Relaxed structures from a DFT study of the reaction Pb (adatom) + Sb (top layer) → Pb (top layer) + Sb (adatom) (incorporation of an adatom) on clean Si(001)-2×1, with its top layer of Sb

They can include metastable forms and reference structures, such as a clean host or a free molecule. Learned potentials proposed many of the starting structures, and made any amorphous part.

A slab (H32PbSb16Si96), relaxed in r2SCAN+rVV10 with the first 64 atoms held:
145
Lattice="15.3748 0 0 0 15.3748 0 0 0 25" pbc="T T F"
H 1.922 0.789 6
H 5.766 0.789 6
H 9.609 0.789 6
H 13.453 0.789 6
H 1.922 3.055 6
H 5.766 3.055 6
H 9.609 3.055 6
H 13.453 3.055 6
H 1.922 4.633 6
H 5.766 4.633 6
H 9.609 4.633 6
H 13.453 4.633 6
H 1.922 6.899 6
H 5.766 6.899 6
H 9.609 6.899 6
H 13.453 6.899 6
H 1.922 8.476 6
H 5.766 8.476 6
H 9.609 8.476 6
H 13.453 8.476 6
H 1.922 10.742 6
H 5.766 10.742 6
H 9.609 10.742 6
H 13.453 10.742 6
H 1.922 12.32 6
H 5.766 12.32 6
H 9.609 12.32 6
H 13.453 12.32 6
H 1.922 14.586 6
H 5.766 14.586 6
H 9.609 14.586 6
H 13.453 14.586 6
Si 1.922 1.922 6.968
Si 5.766 1.922 6.968
Si 9.609 1.922 6.968
Si 13.453 1.922 6.968
Si 1.922 5.766 6.968
Si 5.766 5.766 6.968
Si 9.609 5.766 6.968
Si 13.453 5.766 6.968
Si 1.922 9.609 6.968
Si 5.766 9.609 6.968
Si 9.609 9.609 6.968
Si 13.453 9.609 6.968
Si 1.922 13.453 6.968
Si 5.766 13.453 6.968
Si 9.609 13.453 6.968
Si 13.453 13.453 6.968
Si 0 1.922 8.327
Si 3.844 1.922 8.327
Si 7.687 1.922 8.327
Si 11.531 1.922 8.327
Si 0 5.766 8.327
Si 3.844 5.766 8.327
Si 7.687 5.766 8.327
Si 11.531 5.766 8.327
Si 0 9.609 8.327
Si 3.844 9.609 8.327
Si 7.687 9.609 8.327
Si 11.531 9.609 8.327
Si 0 13.453 8.327
Si 3.844 13.453 8.327
Si 7.687 13.453 8.327
Si 11.531 13.453 8.327
Si 3.857 0.006 9.673
Si 15.343 0.001 9.681
Si 3.88 3.847 9.689
Si 7.666 3.846 9.688
Si 11.562 3.845 9.685
Si 15.356 3.84 9.678
Si 3.854 7.681 9.664
Si 7.673 7.691 9.692
Si 11.547 7.695 9.692
Si 15.357 7.68 9.668
Si 3.872 11.531 9.684
Si 7.662 11.527 9.693
Si 11.553 11.529 9.691
Si 15.351 11.535 9.676
Si 7.666 15.373 9.692
Si 11.542 15.372 9.695
Si 1.928 3.843 10.97
Si 9.613 3.862 10.981
Si 1.921 7.685 10.968
Si 9.611 7.743 11.021
Si 1.921 11.53 10.969
Si 9.606 11.513 11.001
Si 1.915 15.373 10.969
Si 9.601 15.353 11.02
Si 5.75 0.024 11.086
Si 13.448 0.003 11.105
Si 13.465 3.829 11.101
Si 5.778 3.854 11.126
Si 5.743 7.667 11.065
Si 13.47 7.658 11.076
Si 5.765 11.526 11.118
Si 13.46 11.533 11.098
Si 1.919 1.92 12.289
Si 9.605 1.934 12.304
Si 1.936 5.765 12.29
Si 9.646 5.803 12.309
Si 1.918 9.607 12.289
Si 1.909 13.451 12.29
Si 9.598 9.648 12.422
Si 13.494 9.579 12.437
Si 9.593 13.407 12.354
Si 5.758 1.928 12.514
Si 13.452 1.918 12.514
Si 13.481 5.742 12.488
Si 5.785 5.792 12.52
Si 5.73 9.553 12.459
Si 5.735 13.49 12.472
Si 13.445 13.462 12.495
Si 0.108 1.92 13.745
Si 3.729 1.92 13.746
Si 0.121 5.763 13.737
Si 3.748 5.772 13.745
Si 11.478 5.765 13.741
Si 7.828 5.883 13.742
Si 11.545 9.545 13.733
Si 0.1 9.603 13.729
Si 3.733 9.602 13.732
Si 0.091 13.449 13.737
Si 3.726 13.455 13.735
Si 7.721 13.506 13.748
Si 11.422 1.917 13.754
Si 7.785 1.967 13.75
Si 7.675 9.58 13.777
Si 11.443 13.428 13.771
Sb 7.129 11.562 15.317
Sb 8.139 0.038 15.45
Sb 0.452 3.845 15.425
Sb 3.403 3.846 15.425
Sb 8.133 3.933 15.426
Sb 11.081 3.854 15.427
Sb 0.432 7.688 15.422
Sb 3.393 7.691 15.424
Sb 0.409 11.523 15.412
Sb 3.395 11.528 15.415
Sb 11.823 11.47 15.411
Sb 0.439 15.368 15.424
Sb 3.391 15.37 15.426
Sb 11.08 15.365 15.44
Sb 11.415 7.657 15.453
Pb 8.352 7.723 15.897
Sb 9.422 10.571 16.676

A slab (H32PbSb16Si96), relaxed in r2SCAN+rVV10 with the first 64 atoms held:
145
Lattice="15.3748 0 0 0 15.3748 0 0 0 25" pbc="T T F"
H 1.922 0.789 6
H 5.766 0.789 6
H 9.609 0.789 6
H 13.453 0.789 6
H 1.922 3.055 6
H 5.766 3.055 6
H 9.609 3.055 6
H 13.453 3.055 6
H 1.922 4.633 6
H 5.766 4.633 6
H 9.609 4.633 6
H 13.453 4.633 6
H 1.922 6.899 6
H 5.766 6.899 6
H 9.609 6.899 6
H 13.453 6.899 6
H 1.922 8.476 6
H 5.766 8.476 6
H 9.609 8.476 6
H 13.453 8.476 6
H 1.922 10.742 6
H 5.766 10.742 6
H 9.609 10.742 6
H 13.453 10.742 6
H 1.922 12.32 6
H 5.766 12.32 6
H 9.609 12.32 6
H 13.453 12.32 6
H 1.922 14.586 6
H 5.766 14.586 6
H 9.609 14.586 6
H 13.453 14.586 6
Si 1.922 1.922 6.968
Si 5.766 1.922 6.968
Si 9.609 1.922 6.968
Si 13.453 1.922 6.968
Si 1.922 5.766 6.968
Si 5.766 5.766 6.968
Si 9.609 5.766 6.968
Si 13.453 5.766 6.968
Si 1.922 9.609 6.968
Si 5.766 9.609 6.968
Si 9.609 9.609 6.968
Si 13.453 9.609 6.968
Si 1.922 13.453 6.968
Si 5.766 13.453 6.968
Si 9.609 13.453 6.968
Si 13.453 13.453 6.968
Si 0 1.922 8.327
Si 3.844 1.922 8.327
Si 7.687 1.922 8.327
Si 11.531 1.922 8.327
Si 0 5.766 8.327
Si 3.844 5.766 8.327
Si 7.687 5.766 8.327
Si 11.531 5.766 8.327
Si 0 9.609 8.327
Si 3.844 9.609 8.327
Si 7.687 9.609 8.327
Si 11.531 9.609 8.327
Si 0 13.453 8.327
Si 3.844 13.453 8.327
Si 7.687 13.453 8.327
Si 11.531 13.453 8.327
Si 7.666 0.002 9.692
Si 11.542 0.002 9.695
Si 3.872 3.844 9.684
Si 7.661 3.848 9.693
Si 11.553 3.845 9.691
Si 15.351 3.84 9.676
Si 3.856 7.694 9.665
Si 7.673 7.683 9.692
Si 11.547 7.68 9.693
Si 15.358 7.695 9.668
Si 3.88 11.528 9.688
Si 7.666 11.529 9.688
Si 11.562 11.53 9.685
Si 15.355 11.534 9.679
Si 3.857 15.369 9.674
Si 15.343 15.373 9.68
Si 1.914 0.002 10.969
Si 9.601 0.022 11.019
Si 1.921 3.845 10.969
Si 9.606 3.863 11
Si 9.61 7.633 11.023
Si 1.921 7.69 10.968
Si 1.928 11.532 10.97
Si 9.614 11.513 10.981
Si 5.764 3.848 11.118
Si 13.46 3.842 11.098
Si 5.745 7.707 11.067
Si 13.47 7.717 11.076
Si 5.778 11.521 11.126
Si 13.464 11.546 11.102
Si 5.75 15.351 11.086
Si 13.448 15.371 11.104
Si 1.908 1.924 12.291
Si 1.919 5.767 12.289
Si 1.936 9.61 12.29
Si 9.645 9.574 12.309
Si 9.606 13.441 12.303
Si 1.919 13.455 12.289
Si 9.592 1.968 12.352
Si 9.595 5.726 12.423
Si 13.493 5.796 12.436
Si 5.735 1.884 12.473
Si 13.445 1.913 12.494
Si 5.733 5.819 12.46
Si 5.785 9.585 12.52
Si 13.479 9.632 12.49
Si 5.758 13.447 12.515
Si 13.452 13.457 12.514
Si 0.09 1.926 13.738
Si 3.726 1.919 13.735
Si 7.721 1.867 13.748
Si 0.1 5.773 13.728
Si 3.734 5.773 13.731
Si 11.545 5.829 13.733
Si 7.827 9.497 13.744
Si 0.121 9.613 13.737
Si 3.749 9.604 13.744
Si 11.476 9.61 13.744
Si 7.786 13.412 13.75
Si 0.108 13.456 13.745
Si 3.729 13.455 13.746
Si 11.443 1.946 13.769
Si 7.675 5.792 13.783
Si 11.422 13.458 13.754
Sb 7.137 3.81 15.324
Sb 0.439 0.007 15.425
Sb 3.39 0.005 15.427
Sb 11.082 0.01 15.44
Sb 3.399 3.847 15.415
Sb 0.407 3.853 15.413
Sb 11.82 3.902 15.411
Sb 0.434 7.688 15.421
Sb 3.395 7.684 15.423
Sb 8.133 11.447 15.423
Sb 0.452 11.531 15.425
Sb 3.403 11.529 15.425
Sb 11.082 11.522 15.429
Sb 11.405 7.715 15.456
Sb 8.141 15.339 15.451
Pb 8.331 7.651 15.884
Sb 9.427 4.815 16.678

A slab (H32PbSb16Si96), relaxed in r2SCAN+rVV10 with the first 64 atoms held:
145
Lattice="15.3748 0 0 0 15.3748 0 0 0 25" pbc="T T F"
H 1.922 0.789 6
H 5.766 0.789 6
H 9.609 0.789 6
H 13.453 0.789 6
H 1.922 3.055 6
H 5.766 3.055 6
H 9.609 3.055 6
H 13.453 3.055 6
H 1.922 4.633 6
H 5.766 4.633 6
H 9.609 4.633 6
H 13.453 4.633 6
H 1.922 6.899 6
H 5.766 6.899 6
H 9.609 6.899 6
H 13.453 6.899 6
H 1.922 8.476 6
H 5.766 8.476 6
H 9.609 8.476 6
H 13.453 8.476 6
H 1.922 10.742 6
H 5.766 10.742 6
H 9.609 10.742 6
H 13.453 10.742 6
H 1.922 12.32 6
H 5.766 12.32 6
H 9.609 12.32 6
H 13.453 12.32 6
H 1.922 14.586 6
H 5.766 14.586 6
H 9.609 14.586 6
H 13.453 14.586 6
Si 1.922 1.922 6.968
Si 5.766 1.922 6.968
Si 9.609 1.922 6.968
Si 13.453 1.922 6.968
Si 1.922 5.766 6.968
Si 5.766 5.766 6.968
Si 9.609 5.766 6.968
Si 13.453 5.766 6.968
Si 1.922 9.609 6.968
Si 5.766 9.609 6.968
Si 9.609 9.609 6.968
Si 13.453 9.609 6.968
Si 1.922 13.453 6.968
Si 5.766 13.453 6.968
Si 9.609 13.453 6.968
Si 13.453 13.453 6.968
Si 0 1.922 8.327
Si 3.844 1.922 8.327
Si 7.687 1.922 8.327
Si 11.531 1.922 8.327
Si 0 5.766 8.327
Si 3.844 5.766 8.327
Si 7.687 5.766 8.327
Si 11.531 5.766 8.327
Si 0 9.609 8.327
Si 3.844 9.609 8.327
Si 7.687 9.609 8.327
Si 11.531 9.609 8.327
Si 0 13.453 8.327
Si 3.844 13.453 8.327
Si 7.687 13.453 8.327
Si 11.531 13.453 8.327
Si 3.873 0 9.689
Si 7.658 0 9.686
Si 11.563 0 9.683
Si 15.349 0 9.688
Si 3.865 3.841 9.679
Si 7.688 3.848 9.695
Si 11.518 3.843 9.683
Si 15.362 3.839 9.672
Si 3.884 7.687 9.685
Si 7.661 7.688 9.692
Si 11.546 7.687 9.686
Si 15.348 7.687 9.675
Si 3.865 11.533 9.679
Si 7.688 11.527 9.695
Si 11.518 11.532 9.682
Si 15.362 11.536 9.672
Si 1.923 0 10.98
Si 9.613 0 10.966
Si 13.439 3.782 11.036
Si 1.923 3.854 10.988
Si 1.923 7.687 10.959
Si 9.608 7.688 10.998
Si 1.923 11.521 10.989
Si 13.439 11.593 11.036
Si 5.766 0 11.123
Si 13.455 0 11.118
Si 5.772 3.815 11.073
Si 9.61 3.904 11.057
Si 5.768 7.687 11.124
Si 13.453 7.687 11.089
Si 9.61 11.471 11.057
Si 5.772 11.559 11.074
Si 1.924 1.926 12.304
Si 9.611 1.925 12.295
Si 1.932 5.795 12.315
Si 1.932 9.579 12.315
Si 1.924 13.448 12.304
Si 9.611 13.45 12.295
Si 13.437 5.684 12.382
Si 9.583 5.854 12.433
Si 9.583 9.522 12.433
Si 13.437 9.691 12.382
Si 5.771 1.924 12.515
Si 13.455 1.919 12.512
Si 5.797 5.707 12.457
Si 5.797 9.666 12.459
Si 5.77 13.45 12.514
Si 13.454 13.455 12.512
Si 7.803 1.921 13.749
Si 11.426 1.924 13.745
Si 0.027 5.645 13.654
Si 3.797 5.707 13.707
Si 0.027 9.728 13.654
Si 3.796 9.669 13.708
Si 7.802 13.455 13.747
Si 11.424 13.45 13.746
Si 0.106 1.94 13.755
Si 3.742 1.939 13.756
Si 7.699 5.847 13.848
Si 11.537 5.771 13.765
Si 7.701 9.527 13.848
Si 11.537 9.604 13.766
Si 0.105 13.435 13.754
Si 3.741 13.437 13.756
Sb 15.059 7.686 15.145
Sb 3.994 7.687 15.311
Sb 0.444 0 15.424
Sb 3.396 0.001 15.425
Sb 8.134 0 15.43
Sb 11.086 0 15.433
Sb 8.151 3.843 15.422
Sb 11.097 3.848 15.434
Sb 8.148 11.533 15.421
Sb 11.094 11.526 15.436
Sb 0.455 3.865 15.464
Sb 3.384 3.861 15.457
Sb 12.067 7.688 15.458
Sb 0.451 11.51 15.463
Sb 3.38 11.515 15.458
Pb 7.183 7.686 15.811
Sb 1.769 7.684 17.078

A slab (H32PbSb16Si96), relaxed in r2SCAN+rVV10 with the first 64 atoms held:
145
Lattice="15.3748 0 0 0 15.3748 0 0 0 25" pbc="T T F"
H 1.922 0.789 6
H 5.766 0.789 6
H 9.609 0.789 6
H 13.453 0.789 6
H 1.922 3.055 6
H 5.766 3.055 6
H 9.609 3.055 6
H 13.453 3.055 6
H 1.922 4.633 6
H 5.766 4.633 6
H 9.609 4.633 6
H 13.453 4.633 6
H 1.922 6.899 6
H 5.766 6.899 6
H 9.609 6.899 6
H 13.453 6.899 6
H 1.922 8.476 6
H 5.766 8.476 6
H 9.609 8.476 6
H 13.453 8.476 6
H 1.922 10.742 6
H 5.766 10.742 6
H 9.609 10.742 6
H 13.453 10.742 6
H 1.922 12.32 6
H 5.766 12.32 6
H 9.609 12.32 6
H 13.453 12.32 6
H 1.922 14.586 6
H 5.766 14.586 6
H 9.609 14.586 6
H 13.453 14.586 6
Si 1.922 1.922 6.968
Si 5.766 1.922 6.968
Si 9.609 1.922 6.968
Si 13.453 1.922 6.968
Si 1.922 5.766 6.968
Si 5.766 5.766 6.968
Si 9.609 5.766 6.968
Si 13.453 5.766 6.968
Si 1.922 9.609 6.968
Si 5.766 9.609 6.968
Si 9.609 9.609 6.968
Si 13.453 9.609 6.968
Si 1.922 13.453 6.968
Si 5.766 13.453 6.968
Si 9.609 13.453 6.968
Si 13.453 13.453 6.968
Si 0 1.922 8.327
Si 3.844 1.922 8.327
Si 7.687 1.922 8.327
Si 11.531 1.922 8.327
Si 0 5.766 8.327
Si 3.844 5.766 8.327
Si 7.687 5.766 8.327
Si 11.531 5.766 8.327
Si 0 9.609 8.327
Si 3.844 9.609 8.327
Si 7.687 9.609 8.327
Si 11.531 9.609 8.327
Si 0 13.453 8.327
Si 3.844 13.453 8.327
Si 7.687 13.453 8.327
Si 11.531 13.453 8.327
Si 0.005 0.001 9.681
Si 11.555 0.006 9.669
Si 3.871 3.843 9.682
Si 7.665 3.845 9.689
Si 11.556 3.846 9.689
Si 15.345 3.841 9.684
Si 3.859 7.692 9.691
Si 7.68 7.69 9.69
Si 11.539 7.686 9.679
Si 15.358 7.68 9.669
Si 3.86 11.533 9.676
Si 7.669 11.53 9.686
Si 11.541 11.525 9.696
Si 15.341 11.535 9.677
Si 3.862 15.371 9.693
Si 7.684 15.372 9.69
Si 13.463 0.049 11.047
Si 1.92 3.834 10.969
Si 9.611 3.867 10.989
Si 1.907 7.701 10.998
Si 9.614 7.71 11.026
Si 1.913 11.527 10.97
Si 9.591 11.503 11.024
Si 1.93 15.328 11.028
Si 9.634 15.359 11
Si 5.776 0.028 11.09
Si 13.454 3.843 11.114
Si 5.763 3.851 11.108
Si 13.45 7.639 11.05
Si 5.773 7.676 11.086
Si 5.76 11.539 11.082
Si 13.449 11.535 11.098
Si 1.924 1.91 12.298
Si 9.619 1.931 12.29
Si 1.912 5.758 12.294
Si 9.595 5.785 12.341
Si 1.864 9.64 12.328
Si 9.649 13.427 12.347
Si 13.443 9.545 12.4
Si 5.76 9.608 12.445
Si 9.631 9.609 12.425
Si 1.931 13.38 12.38
Si 13.467 13.529 12.407
Si 5.768 1.934 12.512
Si 13.455 1.923 12.507
Si 5.768 5.767 12.506
Si 13.442 5.76 12.505
Si 5.774 13.481 12.453
Si 0.109 1.911 13.746
Si 3.738 1.906 13.749
Si 11.427 1.932 13.748
Si 7.802 1.962 13.736
Si 3.735 5.744 13.732
Si 0.095 5.766 13.741
Si 3.749 9.557 13.68
Si 15.367 9.604 13.734
Si 0.022 13.444 13.738
Si 11.542 13.461 13.747
Si 7.761 13.562 13.717
Si 11.435 5.813 13.77
Si 7.759 5.863 13.77
Si 7.688 9.603 13.83
Si 11.552 9.594 13.784
Si 3.825 13.435 13.769
Sb 8.424 11.644 15.261
Sb 11.089 0.002 15.429
Sb 8.134 0.059 15.438
Sb 0.439 3.84 15.426
Sb 3.391 3.833 15.428
Sb 8.14 3.889 15.413
Sb 11.087 3.863 15.427
Sb 0.427 7.695 15.422
Sb 3.39 7.674 15.402
Sb 3.738 11.437 15.409
Sb 12.016 11.544 15.426
Sb 15.001 11.525 15.412
Sb 0.449 15.353 15.425
Sb 3.399 15.356 15.439
Sb 11.305 7.712 15.489
Pb 8.183 7.603 15.823
Sb 6.227 10.243 16.301

A slab (H32PbSb16Si96), relaxed in r2SCAN+rVV10 with the first 64 atoms held:
145
Lattice="15.3748 0 0 0 15.3748 0 0 0 25" pbc="T T F"
H 1.922 0.789 6
H 5.766 0.789 6
H 9.609 0.789 6
H 13.453 0.789 6
H 1.922 3.055 6
H 5.766 3.055 6
H 9.609 3.055 6
H 13.453 3.055 6
H 1.922 4.633 6
H 5.766 4.633 6
H 9.609 4.633 6
H 13.453 4.633 6
H 1.922 6.899 6
H 5.766 6.899 6
H 9.609 6.899 6
H 13.453 6.899 6
H 1.922 8.476 6
H 5.766 8.476 6
H 9.609 8.476 6
H 13.453 8.476 6
H 1.922 10.742 6
H 5.766 10.742 6
H 9.609 10.742 6
H 13.453 10.742 6
H 1.922 12.32 6
H 5.766 12.32 6
H 9.609 12.32 6
H 13.453 12.32 6
H 1.922 14.586 6
H 5.766 14.586 6
H 9.609 14.586 6
H 13.453 14.586 6
Si 1.922 1.922 6.968
Si 5.766 1.922 6.968
Si 9.609 1.922 6.968
Si 13.453 1.922 6.968
Si 1.922 5.766 6.968
Si 5.766 5.766 6.968
Si 9.609 5.766 6.968
Si 13.453 5.766 6.968
Si 1.922 9.609 6.968
Si 5.766 9.609 6.968
Si 9.609 9.609 6.968
Si 13.453 9.609 6.968
Si 1.922 13.453 6.968
Si 5.766 13.453 6.968
Si 9.609 13.453 6.968
Si 13.453 13.453 6.968
Si 0 1.922 8.327
Si 3.844 1.922 8.327
Si 7.687 1.922 8.327
Si 11.531 1.922 8.327
Si 0 5.766 8.327
Si 3.844 5.766 8.327
Si 7.687 5.766 8.327
Si 11.531 5.766 8.327
Si 0 9.609 8.327
Si 3.844 9.609 8.327
Si 7.687 9.609 8.327
Si 11.531 9.609 8.327
Si 0 13.453 8.327
Si 3.844 13.453 8.327
Si 7.687 13.453 8.327
Si 11.531 13.453 8.327
Si 3.839 -0.001 9.682
Si 7.678 0.004 9.677
Si 3.891 3.842 9.688
Si 11.56 3.847 9.694
Si 15.362 3.84 9.679
Si 7.683 3.852 9.704
Si 3.864 7.68 9.672
Si 7.669 7.677 9.67
Si 11.532 7.689 9.689
Si 15.363 7.691 9.688
Si 3.87 11.534 9.679
Si 7.646 11.538 9.675
Si 11.539 11.531 9.684
Si 15.354 11.535 9.672
Si 11.538 15.371 9.694
Si 15.356 15.37 9.696
Si 5.759 0.051 11.042
Si 1.937 3.826 10.968
Si 9.633 3.888 11.025
Si 1.937 7.696 10.997
Si 9.586 7.709 11.004
Si 1.92 11.524 10.97
Si 9.583 11.54 10.975
Si 1.913 15.318 11.031
Si 9.601 15.353 11.023
Si 13.444 0.018 11.099
Si 13.471 3.832 11.101
Si 5.784 3.852 11.128
Si 5.769 7.641 11.059
Si 13.446 7.674 11.08
Si 5.758 11.533 11.102
Si 13.456 11.543 11.073
Si 1.93 1.901 12.299
Si 9.615 1.932 12.304
Si 1.959 5.751 12.29
Si 1.955 9.635 12.327
Si 9.48 9.646 12.321
Si 9.631 5.825 12.388
Si 5.776 9.546 12.411
Si 13.444 9.611 12.429
Si 1.901 13.37 12.39
Si 9.576 13.409 12.375
Si 5.75 13.533 12.402
Si 5.776 1.92 12.507
Si 13.459 1.924 12.519
Si 5.827 5.768 12.524
Si 13.506 5.753 12.485
Si 13.438 13.469 12.465
Si 11.398 9.672 13.613
Si 3.746 1.903 13.746
Si 0.146 5.722 13.737
Si 3.78 5.758 13.731
Si 0.071 9.534 13.687
Si 3.837 9.613 13.719
Si 3.819 13.445 13.733
Si 7.668 13.474 13.749
Si 0.116 1.888 13.75
Si 7.802 1.92 13.753
Si 11.43 1.948 13.756
Si 11.539 5.787 13.778
Si 7.809 5.87 13.841
Si 7.65 9.564 13.814
Si 0.007 13.4 13.79
Si 11.467 13.478 13.763
Sb 11.088 0.022 15.443
Sb 0.471 3.812 15.433
Sb 3.423 3.837 15.421
Sb 8.133 3.853 15.418
Sb 0.491 7.656 15.408
Sb 3.442 7.694 15.399
Sb 11.351 7.843 15.383
Sb 0.151 11.386 15.44
Sb 4.213 11.529 15.406
Sb 10.936 11.514 15.353
Sb 7.194 11.56 15.406
Sb 0.444 15.338 15.444
Sb 3.395 15.347 15.426
Sb 8.136 15.372 15.434
Sb 11.087 3.872 15.454
Pb 8.148 7.766 15.786
Sb 13.13 10.158 16.582

A slab (H32PbSb16Si96), relaxed in r2SCAN+rVV10 with the first 64 atoms held:
145
Lattice="15.3748 0 0 0 15.3748 0 0 0 25" pbc="T T F"
H 1.922 0.789 6
H 5.766 0.789 6
H 9.609 0.789 6
H 13.453 0.789 6
H 1.922 3.055 6
H 5.766 3.055 6
H 9.609 3.055 6
H 13.453 3.055 6
H 1.922 4.633 6
H 5.766 4.633 6
H 9.609 4.633 6
H 13.453 4.633 6
H 1.922 6.899 6
H 5.766 6.899 6
H 9.609 6.899 6
H 13.453 6.899 6
H 1.922 8.476 6
H 5.766 8.476 6
H 9.609 8.476 6
H 13.453 8.476 6
H 1.922 10.742 6
H 5.766 10.742 6
H 9.609 10.742 6
H 13.453 10.742 6
H 1.922 12.32 6
H 5.766 12.32 6
H 9.609 12.32 6
H 13.453 12.32 6
H 1.922 14.586 6
H 5.766 14.586 6
H 9.609 14.586 6
H 13.453 14.586 6
Si 1.922 1.922 6.968
Si 5.766 1.922 6.968
Si 9.609 1.922 6.968
Si 13.453 1.922 6.968
Si 1.922 5.766 6.968
Si 5.766 5.766 6.968
Si 9.609 5.766 6.968
Si 13.453 5.766 6.968
Si 1.922 9.609 6.968
Si 5.766 9.609 6.968
Si 9.609 9.609 6.968
Si 13.453 9.609 6.968
Si 1.922 13.453 6.968
Si 5.766 13.453 6.968
Si 9.609 13.453 6.968
Si 13.453 13.453 6.968
Si 0 1.922 8.327
Si 3.844 1.922 8.327
Si 7.687 1.922 8.327
Si 11.531 1.922 8.327
Si 0 5.766 8.327
Si 3.844 5.766 8.327
Si 7.687 5.766 8.327
Si 11.531 5.766 8.327
Si 0 9.609 8.327
Si 3.844 9.609 8.327
Si 7.687 9.609 8.327
Si 11.531 9.609 8.327
Si 0 13.453 8.327
Si 3.844 13.453 8.327
Si 7.687 13.453 8.327
Si 11.531 13.453 8.327
Si 3.868 0.001 9.679
Si 7.659 0.001 9.682
Si 11.563 0.004 9.68
Si 15.347 0.003 9.683
Si 3.838 3.833 9.659
Si 7.655 3.845 9.684
Si 11.532 3.848 9.688
Si 15.338 3.839 9.673
Si 3.879 7.693 9.689
Si 7.659 7.691 9.69
Si 11.557 7.692 9.686
Si 15.348 7.688 9.68
Si 3.9 11.521 9.701
Si 7.677 11.523 9.703
Si 11.55 11.529 9.692
Si 15.371 11.537 9.67
Si 9.613 0.017 10.961
Si 1.904 3.839 10.964
Si 9.59 3.888 11.006
Si 1.924 7.686 10.966
Si 9.608 7.713 10.982
Si 1.94 11.527 10.971
Si 9.614 11.513 11.025
Si 1.922 15.372 10.97
Si 13.455 0.016 11.113
Si 5.723 3.793 11.055
Si 13.443 3.836 11.084
Si 5.772 7.666 11.131
Si 13.456 7.699 11.107
Si 13.474 11.57 11.07
Si 5.759 15.361 11.105
Si 5.802 11.491 11.162
Si 1.913 1.92 12.289
Si 9.6 1.942 12.291
Si 1.891 5.762 12.282
Si 9.569 5.83 12.338
Si 1.947 9.604 12.293
Si 1.932 13.45 12.291
Si 9.623 13.478 12.289
Si 5.719 5.682 12.429
Si 9.641 9.582 12.386
Si 13.504 9.668 12.446
Si 5.753 1.908 12.5
Si 13.444 1.939 12.513
Si 13.437 5.746 12.468
Si 5.768 13.451 12.51
Si 13.466 13.47 12.5
Si 5.822 9.552 12.606
Si 0.101 1.927 13.744
Si 3.728 1.915 13.738
Si 7.781 1.946 13.737
Si 11.411 1.956 13.747
Si 0.068 5.757 13.721
Si 3.712 5.752 13.716
Si 7.676 5.78 13.696
Si 11.438 5.769 13.725
Si 0.116 9.624 13.717
Si 11.544 9.671 13.738
Si 3.742 13.448 13.748
Si 0.116 13.454 13.74
Si 7.798 13.525 13.721
Si 11.444 13.486 13.736
Si 3.746 9.589 13.772
Si 7.89 9.607 13.953
Sb 0.441 0.001 15.424
Sb 3.392 -0.001 15.427
Sb 8.139 0.044 15.43
Sb 11.088 0.031 15.426
Sb 3.391 3.844 15.415
Sb 0.437 3.853 15.422
Sb 8.101 3.884 15.401
Sb 11.044 3.883 15.434
Sb 0.308 7.691 15.393
Sb 3.285 7.654 15.427
Sb 11.711 7.706 15.382
Sb 0.452 11.527 15.422
Sb 3.404 11.528 15.437
Sb 11.118 11.584 15.439
Sb 8.18 11.677 15.461
Pb 6.667 7.38 15.577
Sb 9.174 8.554 16.278
